{"formula": "NbCrPd14", "sg": "P4/mmm", "xc": "r²SCAN", "mean atomic volume [Å3/atom]": 15.0}
{"formula": "In2O3", "sg": "P63/mmc", "xc": "r²SCAN + spin-orbit coupling", "spin splitting of the valence band [meV]": 0.00, "linear-in-k valence-band spin-splitting parameter [eV Å]": 0.00, "magnitude of the conduction-band spin splitting [meV]": 0.00, "linear spin-splitting coefficient of the conduction band [eV Å]": 0.00}
{"formula": "FeRu2Rh9", "sg": "P4/mmm", "xc": "r²SCAN", "NN Ru–Rh separation [Å]": 2.65, "smallest rhodium–rhodium separation d_min [Å]": 2.67, "NN Fe–Rh separation [Å]": 2.68}
{"formula": "C15H20Cl2NRh", "sg": "P21/m", "xc": "r²SCAN+rVV10", "m*h,b [mₑ]": 11}
{"formula": "TaVRuGa", "sg": "F-43m", "xc": "r²SCAN", "color coordinate L*": 79, "color coordinate a*": 1, "CIELAB yellow-blue coordinate b*": -1, "chroma in the CIE L*a*b* colour space": 2}
{"formula": "andradite (Ca3Fe2Si3O12)", "xc": "r²SCAN+U", "splitting between the top valence band and the next same-spin band [eV]": 0.00}
{"formula": "Fe2Co2Al7", "sg": "C2/m", "xc": "r²SCAN", "average atomic basin volume of iron from Bader analysis [Å^3]": 23.8, "average atomic basin volume of cobalt from Bader analysis [Å^3]": 21.3, "average atomic basin volume of aluminum from Bader analysis [Å^3]": 7.9}
{"formula": "ordered Mg0.5Zn0.5Br2", "sg": "C2/m", "xc": "r²SCAN+rVV10", "number of electrons in occupied 3d states per Zn atom": 10, "VBM-referenced center of mass of the occupied Zn 3d partial DOS [eV]": -5.40, "number of electrons in occupied 4p states per Br atom": 5.6, "VBM-referenced center of mass of the occupied Br 4p partial DOS [eV]": -1.55}
{"formula": "Ca(OH)2", "sg": "P21/c", "xc": "r²SCAN + spin-orbit coupling", "spin splitting of the valence band [meV]": 0.00, "linear-in-k valence-band spin-splitting parameter [eV Å]": 0.00, "magnitude of the conduction-band spin splitting [meV]": 0.00, "linear spin-splitting coefficient of the conduction band [eV Å]": 0.00}
{"formula": "BaPdAs", "sg": "P-6m2", "xc": "r²SCAN+rVV10", "average Bader charge of Ba [e]": 1.31, "average Bader charge of Pd [e]": -0.53, "average Bader charge of As [e]": -0.78}
{"formula": "LaRuGe", "sg": "I4/mmm", "xc": "r²SCAN", "volume-normalized absorption cross section of a small nanosphere in water (400–700 nm) [μm²/μm³]": 13, "volume-normalized absorption cross section of a small nanosphere in water (700–1350 nm) [μm²/μm³]": 3.6}
{"formula": "Sc5Ni", "sg": "C2/m", "xc": "r²SCAN", "relative change in magnetic moment per unit volumetric strain, (dM/M)/(dV/V)": 1.03, "K [GPa]": 63.1}